compound; case; method; remark; result
ErSb(100)/HfS2(0001); -; r2SCAN+rVV10 with HSE06 band edges; "this method failed a lab check: a barrier's change between two metals on one substrate; 4f levels left out"; "n-type Schottky barrier 0.24 eV; p-type Schottky barrier 1.61 eV"
N segregated at the SiO2/Si(111) interface on the Si site, abrupt interface model; 2D concentration of 1.95×10¹⁴ atoms per cm²; r2SCAN meta-GGA; "another sort of site lies lower; an idealized interface; this method failed its lab check"; interfacial segregation energy (Si bulk reference) -1.05 eV
RbH(100) on MgO(100); -; r2SCAN+rVV10; -; "W_sep 0.35 J m-2; shortest interatomic distance across the interface 2.48 Å; interfacial dipole shift -1.62 eV"
Tc(10-10)/GeS(100); -; r2SCAN+rVV10 with HSE06 band edges; this method failed a lab check: a barrier's change between two metals on one substrate; "n-type Schottky barrier 0.63 eV; p-type Schottky barrier 1.06 eV"
cubic ZnS(100)/SrN2O6(100) junction; -; r2SCAN+rVV10 with HSE06 band edges; -; "valence band step from SrN2O6 to ZnS 2.66 eV; conduction band step from SrN2O6 to ZnS 0.29 eV"
P63mc AlN(10-10) on R-3m CuInO2(01-12); -; r2SCAN+rVV10 with HSE06 band edges; -; "valence band step from CuInO2 to AlN -0.78 eV; conduction band step from CuInO2 to AlN 3.18 eV"
DyH2(111) on Sr3V2O8(0001); -; r2SCAN+rVV10; this method failed a lab check: work of separation; W_sep 0.63 J m-2
a-Si0.8Ti0.2O1.71N0.19 deposited on GaSb; -; r2SCAN meta-GGA; "a learned potential made the glass; this method failed its lab check"; "ρ (insulator) 2.420 g cm⁻³; optical dielectric constant of the insulator 2.640"
film of Co2P on Si(100); -; r2SCAN with HSE06 band edges; this method failed its lab check; "n-type Schottky barrier 0.56 eV; p-type Schottky barrier 0.56 eV"
C2/m Ni3Sn4(100) on Cmcm BaCu4S3(010); -; r2SCAN+rVV10 with HSE06 band edges; this method failed a lab check: a barrier's change between two metals on one substrate; "n-type Schottky barrier 0.07 eV; p-type Schottky barrier 0.80 eV"
Ca2Ge(100)/Ca4Bi2O(001) junction; -; r2SCAN+rVV10 with HSE06 band edges; -; "valence band step from Ca4Bi2O to Ca2Ge -0.52 eV; conduction band step from Ca4Bi2O to Ca2Ge -0.75 eV"
Cu(111)/TiO2-ended cubic perovskite-type BaTiO3(001) stack; -; r2SCAN+rVV10 with HSE06 band edges; -; n-type Schottky barrier 0.02 eV
film of YNi on α-Ga2O3(11-20); -; r2SCAN with HSE06 band edges; this method failed its lab check; "n-type Schottky barrier 0.03 eV; p-type Schottky barrier 4.59 eV"
a-Lu2Zr2O7 deposited on SiGe; -; dielectric-dependent PBE0; "a learned potential made the glass; this method failed its lab check"; theoretical forbidden gap width of the dielectric 5.848 eV
largely disordered LaTc/a-Al2O3 interface, interfacial oxygen 4.5 nm⁻²; -; r2SCAN meta-GGA; a learned potential made the glass; Φ_m of the separated electrode 2.816 eV
hexagonal BN(0001)/P(010) junction; -; r2SCAN+rVV10 with HSE06 band edges; -; "valence band step from P to BN -2.30 eV; conduction band step from P to BN 2.82 eV"
Ni in place of Pt at the interface of PtSi(110) on Si(111); 1.3×10¹⁴ per cm²; r2SCAN meta-GGA; "an idealized interface; this method failed its lab check"; "E_rel of an interstitial in bulk Si vs. the main interface site 1.59 eV; E(interstitial at interface) − E(main interface site) 0.04 eV; E_rel (Pt site, PtSi atomic layer 2, main interface site = 0) 0.00 eV; energy on the Pt site in the third PtSi atomic layer relative to the main interface site 0.19 eV; energy for Pt-site substitution in the PtSi interior with respect to the main interfacial site -0.15 eV"
MoSi2(001) on RbBr(100); -; r2SCAN+rVV10; -; "shortest interatomic distance across the interface 2.96 Å; interfacial dipole shift 1.01 eV"
Sr2Nb5O9(001) on monoclinic Ga2O3(100); -; r2SCAN+rVV10; this method failed a lab check: work of separation; W_sep 1.57 J m-2
MgAu(110) on Ho(10-11); -; r2SCAN+rVV10; -; "W_sep 2.40 J m-2; shortest interatomic distance across the interface 2.85 Å; contact potential difference 0.89 eV"
Cmcm ZrSi2(001) on Pnma BiCuS2(100); -; r2SCAN+rVV10; -; "shortest interatomic distance across the interface 2.25 Å; interfacial dipole shift 0.30 eV"
Ti3Sn/a-SiO2 interface; -; r2SCAN with HSE06 band edges; "a learned potential made the glass; doubtful"; p-type Schottky barrier 5.135 eV
a-Ta0.6Ge0.4O2.3 deposited on GaN; -; r2SCAN with hybrid band edges; a learned potential made the glass; valence-edge offset (barrier for holes) 1.569 eV
I41/a SrZnF4(112) on P63mc CdSe(11-20); -; r2SCAN+rVV10; -; "W_sep 0.61 J m-2; shortest interatomic distance across the interface 2.28 Å; interfacial dipole shift 0.19 eV"